Computed values

RbNaMg2F6 (space group Cmc21) was studied in r²SCAN, where its calculated VBM–CBM gap equals 7.63 eV.

Within HSE, ZrNI (space group P21/c) is found to have a calculated VBM–CBM gap of 2.50 eV.

Within HSE, Nb2O3Br4 (space group C2) is found to have a calculated VBM–CBM gap of 2.87 eV.

the strontium indium arsenide Sr<sub>3</sub>In<sub>2</sub>As<sub>4</sub> (space group C2/c) was studied in evGW0, where its calculated VBM–CBM gap equals 1.54 eV.